Computed values

C1 La3 Sb1 (#63)
functional: r²SCAN+rVV10
lanthanum 5d occupation number per atom: 2.1
lanthanum 4f occupation number per atom: 0.2
normalized first moment of the occupied La 4f projected density of states about EF: -1.50 eV
carbon 2p occupation number per atom: 3.1
normalized first moment of the occupied C 2p projected density of states about EF: -1.58 eV
antimony 5s occupation number per atom: 1.5

Ni1 Pd1 Se4 V1 (#74)
functional: DFT-r2SCAN
nickel 3d occupation number per atom: 8.6
normalized first moment of the occupied Ni 3d projected density of states about EF: -2.43 eV
palladium 4d occupation number per atom: 9.1
normalized first moment of the occupied Pd 4d projected density of states about EF: -2.73 eV
vanadium 3d occupation number per atom: 3.7
normalized first moment of the occupied V 3d projected density of states about EF: -1.86 eV

Li1 O12 P4 Tb1 (#15)
functional: DFT-r2SCAN
terbium 5d occupation number per atom: 1.1
terbium 5d band centre (filled states only, valence band top at zero): -3.24 eV
phosphorus 3p occupation number per atom: 1.1
phosphorus 3p band centre (filled states only, valence band top at zero): -5.41 eV
oxygen 2p occupation number per atom: 5.0
oxygen 2p band centre (filled states only, valence band top at zero): -2.55 eV

B6 C1 Hf7 N2 (#65)
functional: DFT-r2SCAN
hafnium 5d occupation number per atom: 2.8
normalized first moment of the occupied Hf 5d projected density of states about EF: -3.74 eV
boron 2p occupation number per atom: 2.5
normalized first moment of the occupied B 2p projected density of states about EF: -4.57 eV
carbon 2p occupation number per atom: 3.3
normalized first moment of the occupied C 2p projected density of states about EF: -4.00 eV

Co3 Pt13 (#38)
functional: DFT-r2SCAN
cobalt 3d occupation number per atom: 7.5
normalized first moment of the occupied Co 3d projected density of states about EF: -3.04 eV
platinum 5d occupation number per atom: 9.0
normalized first moment of the occupied Pt 5d projected density of states about EF: -3.50 eV

CsInNpSe3 (P21/m)
functional: r²SCAN+rVV10
cesium 5p occupation number per atom: 6.0
normalized first moment of the occupied Cs 5p projected density of states about EF: -9.20 eV
indium 5s occupation number per atom: 1.2
normalized first moment of the occupied In 5s projected density of states about EF: -5.13 eV
indium 5p occupation number per atom: 1.6
neptunium 6d occupation number per atom: 2.1

Au6 Cu1 Zn3 (#11)
functional: DFT-r2SCAN
copper 3d occupation number per atom: 9.8
normalized first moment of the occupied Cu 3d projected density of states about EF: -2.54 eV
gold 5d occupation number per atom: 9.8
normalized first moment of the occupied Au 5d projected density of states about EF: -4.87 eV
zinc 3d occupation number per atom: 10
normalized first moment of the occupied Zn 3d projected density of states about EF: -7.83 eV

Al4 Ni1 Pt3 Y2 (#115)
functional: DFT-r2SCAN
aluminum 3p occupation number per atom: 2.3
normalized first moment of the occupied Al 3p projected density of states about EF: -3.40 eV

Cs1 Cu1 Np1 Po3 (#63)
functional: r²SCAN+rVV10
cesium 5p occupation number per atom: 6.0
normalized first moment of the occupied Cs 5p projected density of states about EF: -8.82 eV
neptunium 6d occupation number per atom: 2.3
normalized first moment of the occupied Np 6d projected density of states about EF: -2.78 eV
neptunium 5f occupation number per atom: 4.1
normalized first moment of the occupied Np 5f projected density of states about EF: -0.89 eV

RbNbCl6 (C2/c)
functional: r²SCAN+rVV10
rubidium 4p occupation number per atom: 6.0
rubidium 4p band centre (filled states only, valence band top at zero): -8.52 eV
niobium 4d occupation number per atom: 3.4
chlorine 3p occupation number per atom: 5.4
chlorine 3p band centre (filled states only, valence band top at zero): -1.49 eV

Ac1 C2 (#139)
functional: DFT-r2SCAN
actinium 6d occupation number per atom: 1.7
normalized first moment of the occupied Ac 6d projected density of states about EF: -3.84 eV
actinium 5f occupation number per atom: 0.3
normalized first moment of the occupied Ac 5f projected density of states about EF: -3.84 eV
carbon 2p occupation number per atom: 3.0
normalized first moment of the occupied C 2p projected density of states about EF: -4.64 eV

Ga3 La2 Rh1 (#8)
functional: DFT-r2SCAN
lanthanum 5d occupation number per atom: 2.1
normalized first moment of the occupied La 5d projected density of states about EF: -2.23 eV
lanthanum 4f occupation number per atom: 0.2
normalized first moment of the occupied La 4f projected density of states about EF: -1.46 eV
rhodium 4d occupation number per atom: 8.3
normalized first moment of the occupied Rh 4d projected density of states about EF: -2.40 eV